crystal  space group  functional  result
Ba1 Ge2 Ni2  Cmcm  r2SCAN+rVV10  E_form -0.53 eV per atom
Cr1 F6 K2 Rb1  Fm-3m  r2SCAN+U  volume per atom 18.0 Å³ per atom
K1 Lu1 Po2  P6_3/mmc  r2SCAN+rVV10  volume per atom 36.3 Å³ per atom
C2 Pd1 Rb2  P-3m1  r2SCAN meta-GGA  magnetic moment per atom 0.00 μ_B/atom
Cr1 Na3 O4  I-42m  r2SCAN meta-GGA  calculated band gap 0.19 eV
F1 H1 Mg1 Ni1 O2  P3m1  r2SCAN+U  magnetic moment per atom 0.00 μ_B/atom
Cs2HgSn  P3121  HSE06 hybrid DFT  calculated direct gap Eg^dir 0.79 eV
Ga1 Ni8 Si1  P4/m  r2SCAN+rVV10  E_form -0.25 eV per atom